DFT results

Hf_Si near the Si4O5N2/Si(001) interface, 1.7 Å into the amorphous Si4O5N2 from interface 2, at a site bonded to 1 N + 3 O | DFT (r2SCAN) (remark: one site in one model; shallow levels aren't counted) | stable charge across the gap of Si 0.00 e
Si dangling bond (backed by two O and one Si) with P in place of the Si near the interface of SiO2 on Si(111), 1.4 Å into the amorphous SiO2 from interface 1 | TASK (remark: one site in one model; shallow levels aren't counted) | stable charge across the gap of Si 0.00 e
SH-decorated Si dangling bond with three Si back-bonds near the Si2N2O/Si(001) interface, 1.0 Å into the Si from interface 2 | hybrid DFT (HSE06) (remark: one site in one model; shallow levels aren't counted; a lower structure may be missing; its depth differs with its charge) | stable charge across the gap of Si 0.00 e
interstitial O near the interface of Hf0.5Zr0.5O2/SiO2 on Si(001), 0.1 Å into the Si from interface 4, the lower (001) face of Si against SiO2, bonded to 2 Si at charge 0, bonded to 2 Si at charge -2 | hybrid DFT (HSE06) (remark: one site in one model; shallow levels aren't counted; the defect moves or rebonds away from this site) | stable charge across the gap of Si 0.00 e
interstitial O near the interface of HfO2/SiO2 on Si(110), 0.0 Å into the amorphous SiO2 from interface 1, the upper (110) face of Si against SiO2, bonded to 2 Si at charge +2, bonded to 2 Si at charge 0 | HISS (remark: one site in one model; shallow levels aren't counted) | stable charge across the gap of Si 0.00 e
Si monovacancy near the interface between HfO2 and Si(001), 1.7 Å into the Si from interface 1, the upper (001) face of Si against HfO2, at a site bonded to 4 Si | DFT (r2SCAN) (remark: one site in one model; shallow levels aren't counted; the defect moves or rebonds away from this site; includes a wider rearrangement of the stack) | stable charge across the gap of Si 0.00 e